We ran PET-OMat-S (machine-learned potential) on Sn3Mn4Sr4Ge [#107] (remark: not the ground state; doubtful: the cell and its end members may not have kept one structure) and found that its energy relative to the composition-weighted average of SrMnSn and SrMnGe in their P4/nmm forms is 11.65 meV/atom.